Computed values

In3GaNAs3 in Cm, No. 8 by r2SCAN → mean distance from Ga to its nearest neighbour 2.243 Å, mean distance from In to its nearest neighbour 2.316 Å
In2Ga4NP4As in P1 by r2SCAN → mean distance from Ga to its nearest neighbour 2.151 Å